DFT results

r²SCAN run on HfZrO4 in P21, Sb on Hf's site, an ordered alloy finished: net atomic charge of Sb from Bader analysis, defect charge state +1 = 3.05 e, net atomic charge of Sb from Bader analysis, defect charge state -1 = 2.08 e
r²SCAN run on Pb2ZrTiO6 in R3m, Sb on Zr's site finished: net atomic charge of Sb from Bader analysis, defect charge state +1 = 3.07 e
r²SCAN run on zinc blende cadmium sulfide, Sb_S (remark: this charge state isn't settled) finished: net atomic charge of Sb from Bader analysis, defect charge state +1 = -0.17 e
r2SCAN+rVV10 run on hexagonal molybdenum ditelluride, Sb_Mo finished: net atomic charge of Sb from Bader analysis, defect charge state +1 = 0.40 e, net atomic charge of Sb from Bader analysis, defect charge state 0 = 0.44 e, net atomic charge of Sb from Bader analysis, defect charge state -2 = 0.54 e